DFT results

r²SCAN gives an extra Ir atom in amorphous MoN (relaxed from the largest voids, mean over sites) (remark: a learned potential made the glass) a Bader charge of Ir at the saddle point of the lowest-barrier hop of -0.06 e, an atomic volume of Ir from Bader analysis, saddle point of the easiest hop of 17.8 Å^3, a m_Ir at the transition state (TS) of the lowest-barrier hop of 0.0 μB and an Ir nearest-neighbor distance in the transition state of the easiest hop of 2.01 Å. LC-ωPBE-D3(BJ)/SMD//B3LYP-D4 gives the aqueous cleavage of the Si-H bond of Si-H at a corner of a ten-atom cage cut from silicon and capped with H, as on a (111) face (a cluster model of silicon) by HF (3 further explicit waters, etchant at 1 mol/L, direct path with no adduct) (remark: this method missed its lab check; the change with temperature is unreliable) a log10 k (Eyring, per bond, k in s⁻¹, 80 °C, 1 M etchant) of -8.6. DD-r2SCAN gives interstitial Au in beta-Si3N4 (P63/m) (net spin 1 μB at charge -2 and 0 μB at charge -3) (remark: one charge is never the lowest (negative U)) a (2−/3−) level relative to the valence band maximum of 5.74 eV and a (2−/3−) level's depth below the conduction band minimum of 1.21 eV. HSE06 on r2SCAN geometries gives an O atom (bonded to 1 Ga and 2 Zn; 3.08 Å from the defect) at an O vacancy (charge 0; the missing O was bonded to 1 In, 1 Ga and 2 Zn; nearest metals Ga at 1.5 Å, Zn at 1.5 Å, In at 2.2 Å, Zn at 2.5 Å and Zn at 3.6 Å) in amorphous InGaZnO4 (cooled at 3 K/ps) (remark: such values missed their lab check; a learned potential made the glass) a NQCC C_Q for ¹⁷O of 4.25 MHz. r2SCAN+rVV10//rev-vdW-DF2 predicts that Mo((CH3)3CN)2Cl2 adsorbed on Mo(110) (remark: the same calculation in rev-vdW-DF2 missed its lab check; some starts fell apart, so it may be short-lived) has a surface binding energy of the adsorbate, E_b (negative if bound) of -6.12 eV and a formation energy (reference states: Mo(s), CH₄(g), NH₃(g), HCl(g), H₂(g)) of 0.09 eV. LDA + Landauer transport gives Mn at the Σ13 (320)[001] symmetric tilt grain boundary in fcc Cu (substituting for Cu, 1.45 solute atoms per nm²) (remark: the same calculation in r2SCAN missed its lab check on pure metals' clean boundaries; what a magnetic solute adds depends strongly on the functional; may not be converged) a solute contribution to the specific grain boundary resistance of 0.068 fΩ m², a RA product of 0.182 fΩ m², a 1 − T̄ (T̄ = mean electron transmission probability) of 17.5 % and a G/A (Landauer) of 0.9628 ×10¹⁵ S/m². rev-vdW-DF2 gives the reaction RhCp(CO)2* → Rh(CO)2* + (Cp)* on Rh(211) (remark: this method missed its lab check; a bond is so stretched that an adsorbate may be little more than its pieces; it probably has a faster way to split; no saddle was found on the path) a top of the proposed energy profile, referenced to the adsorbed reactant of 0.31 eV. LDA gives a rutile TiO₂ supercell (8 formula units) with 5 Ge substituting for Ti (one quasi-random cell, stress-free, space group Immm, the ideal rutile cell's axes a ≤ b, single domain at 0 K and fixed strain) (remark: the same calculation in r2SCAN+rVV10 missed its lab check; undoped rutile TiO2 comes out much too soft) a differential permittivity along b averaged over fields from −1 to +1 MV/cm of 37.9, a change in polarization along b on applying 1 MV/cm of 3.26 μC cm⁻² and a stored energy density ∫E dP from 0 to 1 MV/cm along b of 1.61 J/cm³. DD-r2SCAN gives interstitial Co in monoclinic HfO2 (P21/c) (net spin 1 μB at charge -2 and 0 μB at charge -3) (remark: one charge is never the lowest (negative U); may be a broken-symmetry spin state; such barriers missed their lab check, and real ones can be far lower) a classical activation energy for electron capture at charge -2, from the CC diagram of 0.02 eV and a ΔE_b for e⁻ capture (Marcus), initial charge state -2 of 0.02 eV. ωB97X-D3(BJ) predicts that gaseous AlMe2(OH2)⁻ (singlet, in loosely held pieces, anion of: aquadimethylaluminium) has a smallest Al–C separation of 2.044 Å and a d(Al–O) of 3.693 Å. HSE06 gives manganese on the tantalum site (Mn_Ta) in B-tantalum pentoxide (No. 15) (remark: this method missed its lab check) a minimum stable charge state of -3 e. rev-vdW-DF2 predicts that SF₆ on an otherwise clean W(110) surface (adsorbed as the whole molecule, 0.88 per square nanometre) (remark: the same calculation in r2SCAN+rVV10 missed its lab check; at best metastable, as a reacted form is lower in r2SCAN+rVV10) has an adsorption energy, negative when adsorption is favourable of -0.20 eV. PBEsol predicts that the interface between two C11b MoSi₂(110) slabs with an interlayer of 7.1 B atoms per nm² (listed in order from bottom to top, close-packed rows aligned in plane) (remark: the same calculation in r2SCAN missed its lab check; an idealized interface; a lower structure may exist) has a work of separation W_sep at the weakest plane of 3.79 J m⁻². harmonic transition-state theory on r2SCAN+rVV10//rev-vdW-DF2 gives the reaction RuCp(CO)2* → RuCp(CO)* + CO* on Ru(10-15) (remark: the same calculation in rev-vdW-DF2 missed its lab check on barriers) a log10(k_1/s⁻¹), forward step, T = 200 °C of 12.1, a log10(k_1/s⁻¹), forward step, T = 300 °C of 12.2, a log10(k_1/s⁻¹), forward step, T = 400 °C of 12.3 and a log10 k_b (s⁻¹ per site, unit coverages) at 300 °C of 6.6. r2SCAN-D4/SMD//B3LYP-D4 gives the aqueous cleavage of the Si-O bond of Si((CH2)3NH2)(OH)2-OSiH3 (a cluster model of a low-k film or a silane's monolayer) by water (3 further explicit waters, in pure water, associative path) (remark: this method missed its lab check; in ωB97M-V/SMD it lies below a neighboring minimum, so is no barrier from that side) a Gibbs energy ΔG of transition state 2 (transfer of hydrogen) relative to the infinitely separated reactants at 25 °C of 52.6 kJ mol⁻¹. ωB97X-D3(BJ) predicts that gaseous SeMe⁺ (triplet, cation of: methylselenium) has a q_Hirshfeld(Se) of 0.72 e, a q_Hirshfeld(CH₃) of 0.28 e, a Hirshfeld atomic spin population of selenium of 1.81 and a Hirshfeld spin population on the methyl ligand of 0.19.